DFT results

[r2SCAN+rVV10] Ce-doped m-ZrO2 (P21/c), 6.25 cat% Ce, clamped to the polar phase's (111) plane at +2% biaxial strain, in its own lowest orientation, one quasi-random Zr30Ce2O64 cell: average Born effective charge of Ce = 5.62 e, average Born effective charge of Zr = 5.35 e, average Born effective charge of O = -2.68 e
[r2SCAN+rVV10] polar orthorhombic (Pca21) Hf0.5Zr0.5O2 with Ce on 6.25% of the cation sites, (001) film at +1% biaxial strain, one quasi-random Hf15Zr15Ce2O64 cell: average Born effective charge of Ce = 5.49 e, average Born effective charge of Hf = 5.28 e, average Born effective charge of Zr = 5.36 e, average Born effective charge of O = -2.66 e
[r2SCAN+rVV10] Ce-doped m-HfO2 (P21/c), 6.25 cat% Ce, clamped to the polar phase's (001) plane at 0% biaxial strain, in its own lowest orientation, one quasi-random Hf30Ce2O64 cell: average Born effective charge of Ce = 5.47 e, average Born effective charge of Hf = 5.17 e, average Born effective charge of O = -2.59 e